Computed values

| Formula | Symmetry | Case | Functional | Remark | IP [eV] |
|---|---|---|---|---|---|
| (11-20) trigonal ordered Mg0.5Hg0.5Te surface | #156 | d_slab = 9.2 Å | HSE | - | 5.89 |
| (11-20) rhombohedral Cs2K2CdP2 surface | #166 | d_slab = 11.5 Å | HSE | - | 2.80 |
| (11-20) rhombohedral KErTe2 surface | #166 | d_slab = 4.4 Å | HSE | - | 5.54 |
| (010) monoclinic yttrium orthoniobate surface | #13 | d_slab = 16.2 Å | GGA-PBEsol | - | 7.07 |
| monoclinic V2CdCl6 | #12 | free-standing 2D crystal, thickness 1 layer | rVV10 | not the ground state | 4.95 |
| Li2ZrO3 | Cmmm | (010) surface, 14.2 Å film | vdW-DF-cx | - | 5.92 |
| In2HfO5 | - | (001) slab, thickness ≈ 11 Å, indices referred to the ordered cell, Ga substituted for the outermost In | N12-SX | - | 7.81 |
| Sb4S2SeTe3 | Cm | sheet, 2 layers | vdW-DF-C09 | doubtful | 5.96 |
| (100) orthorhombic InAl4P2As3 surface | #44 | d_slab = 6.0 Å | optB86b-vdW | - | 5.22 |
| (11-20) rhombohedral ZnInPS surface | #160 | d_slab = 8.0 Å | r2SCAN+D3(BJ) | - | 5.84 |
| tetragonal silver tetrabromomercurate(II) | #121 | (101) surface plane, d_slab = 10.7 Å | TASK | - | 6.87 |
| Mo2SSe2Te | - | free-standing 2D crystal | HISS | doubtful | 5.48 |
| (010) orthorhombic YScInN3 surface | #59 | d_slab = 4.7 Å | GGA-PBEsol | - | 3.89 |
| (11-20) trigonal InAlPSb surface | #156 | d_slab = 8.5 Å | WC | - | 5.17 |
| SrIn2SnO6 | - | (11-20) slab, thickness ≈ 11 Å, indices referred to the ordered cell, Se substituted for the outermost O | WC | - | 6.21 |
| (100) orthorhombic KCO2H surface | #63 | d_slab = 8.8 Å | DFT-LDA | - | 6.84 |
| (11-20) rhombohedral MgSn2As2 surface | #166 | d_slab = 6.1 Å | rVV10 | - | 4.39 |
| Mg2ZnN2 | C2/m | (100) surface, 13.9 Å film | rev-vdW-DF2 | - | 4.38 |
| (11-20) trigonal PbVAsO6 surface | #149 | d_slab = 7.5 Å | HISS+SOC | - | 8.26 |
| HfZrTi2Se8 | - | free-standing 2D crystal | HSEsol | - | 5.81 |
| CaBi2O4 | C2/m | (001) surface, 12.2 Å film | HSE03 | - | 6.15 |
| (100) orthorhombic BaInP surface | #62 | d_slab = 3.8 Å | optB88-vdW | - | 2.89 |
| In3SeF7 | - | Cl_F center (site 1 of 3) in a sheet, 1 out of 21 | HISS | doubtful | 8.77 |
| (100) tetragonal CuAl2AsSe2 surface | #119 | d_slab = 7.9 Å | r²SCAN | - | 4.41 |
| (11-20) hexagonal ordered YAs0.5Sb0.5 surface | #194 | d_slab = 8.3 Å | r²SCAN | - | 4.04 |
| monoclinic SnZrBr6 | #12 | free-standing 2D crystal, 2 monolayers | MGGAC | - | 6.66 |
| triclinic MnTa2F12 | #2 | free-standing 2D crystal, thickness 1 layer | SOGGA | - | 6.84 |
| MgSiPAs | - | (010) film, about 8 Å thick ({110} on the underlying tetragonal axes), with Bi for the outermost As | HSE | - | 5.23 |
| (010) orthorhombic ordered Hg0.5Zn0.5S surface | #33 | d_slab = 15.9 Å | DFT-LDA | - | 6.01 |
| palladium(II) selenite | - | free-standing 2D crystal | GGA-PBEsol | - | 4.80 |
| (110) orthorhombic ordered Sn0.25Si0.25Ge0.5 surface | #44 | H-capped slab of thickness 11.8 Å | r²SCAN | - | 4.61 |
| Zn2Sn2GeO8 | C2/m | (100) surface, 5.2 Å film | r²SCAN | - | 7.44 |